When the neutral Sc_Ir defect in Sc2IrCu (space group Fm-3m) (periodic cell with 32 atoms) is calculated with r2SCAN, the average outward displacement of the defect's nearest neighbors is 0.138 Å and the maximum atomic displacement in the host lattice is 0.166 Å.
When Al substituting for Mn in FrMnCl3 (space group P63/mmc) (1 in 6) is calculated with HSE06 (remark: doubtful: it includes the strain energy of another functional's geometry), the ΔE_sub is 2.02 eV.
When CdIn2SnAsP3 (space group Cm) is calculated with PBEsol, the formation energy per atom is -0.14 eV/atom.
When Sr2Ca2Sn3PbTe8 (space group C2/m) is calculated with PBEsol, the calculated electronic band gap is 1.07 eV.